First-principles data

* bare (001)-oriented C54 TiSi$_2$ compared to amorphous SiO$_2$ having 4.1 OH sites per square nanometer, initial uptake of tricarbonyl(trimethylenemethane)ruthenium after the inhibitor (dimethylamino)trimethylsilane (100 Pa; a layer with a one-molecule gap in each cell wherever it stays), partial pressure of the precursor: 10 Pa: transition-state theory on r2SCAN+rVV10 (no better than guessing on published processes) (remark: this method missed its lab check on sticking probabilities; first steps on ideal surfaces, not a film's selectivity; one patch of a glass that a learned potential made; the reference surface relaxed to a lower form; the slab has a lower form; this approach missed its lab check on selectivity; uptake on SiO2 is rough; uptake on TiSi2(001) is rough) log₁₀ of the uptake-rate ratio of TiSi$_2$(001) to SiO$_2$ at 150 °C 18.1